Computed values

am-InGaZnO4, H atom (neighbours Ga at 1.59 Å (which has 4 O), Zn at 1.83 Å (4 O); nearest O at 2.43 and 2.43 Å) at interstitial H (charge -1; as H on metal; nearest metals Ga at 1.6 Å, Zn at 1.8 Å, Ga at 2.9 Å, In at 3.0 Å and Ga at 3.2 Å) by HSE06 on r²SCAN geometries (remark: such values missed their lab check, which had only other elements; a learned potential made the glass; usually not the lowest form at this charge) → NQCC C_Q for ²H 0.083 MHz, quadrupole asymmetry parameter η 0.13
am-In2O3, H atom (neighbours In at 1.98 Å (which has 5 O), In at 2.18 Å (5 O); nearest O at 2.75 and 2.85 Å) at an O vacancy holding one H (charge +1; as H on metal; the missing O was bonded to 3 In; nearest metals In at 2.0 Å, In at 2.2 Å, In at 2.5 Å, In at 3.2 Å and In at 3.7 Å) by HSE06 on r²SCAN geometries (remark: such values missed their lab check, which had only other elements; a learned potential made the glass) → NQCC C_Q for ²H 0.027 MHz, quadrupole asymmetry parameter η 0.85
amorphous 2:1:1 indium-gallium-zinc oxide, H atom (of a hydroxyl; nearest O at 0.993 and 1.77 Å; its O has Zn at 2.01 Å (which has 4 O), In at 2.29 Å (6 O), In at 2.40 Å (5 O)) at interstitial H (charge +1; as a hydroxyl; nearest metals Zn at 2.3 Å, Zn at 2.3 Å, In at 2.6 Å, Ga at 2.8 Å and In at 3.0 Å) by r2SCAN meta-GGA (remark: such values missed their lab check, which had only other elements; a learned potential made the glass) → NQCC C_Q for ²H 0.214 MHz, quadrupole asymmetry parameter η 0.03
amorphous In-Zn oxide (In:Zn = 1:1), H atom (of a hydroxyl; nearest O at 0.990 and 1.66 Å; its O has Zn at 2.02 Å (which has 4 O), In at 2.21 Å (6 O), Zn at 2.27 Å (5 O)) at interstitial H (charge +1; as a hydroxyl; nearest metals Zn at 2.4 Å, In at 2.5 Å, Zn at 2.6 Å, In at 2.6 Å and In at 2.7 Å) by LAK on r²SCAN geometries (remark: such values missed their lab check, which had only other elements; a learned potential made the glass) → NQCC C_Q for ²H 0.211 MHz, quadrupole asymmetry parameter η 0.09
amorphous 4:2:3 indium-gallium-zinc oxide, H atom (neighbours In at 1.94 Å (which has 5 O), In at 2.09 Å (5 O); nearest O at 2.64 and 2.72 Å) at an O vacancy holding two H (charge +2; as one H on metal and a hydroxyl; the missing O was bonded to 3 In and 1 Zn; nearest metals In at 2.0 Å, Zn at 2.1 Å, In at 2.3 Å, In at 2.7 Å and Ga at 3.1 Å) by LAK on r²SCAN geometries (remark: such values missed their lab check, which had only other elements; a learned potential made the glass) → NQCC C_Q for ²H -0.027 MHz, quadrupole asymmetry parameter η 0.77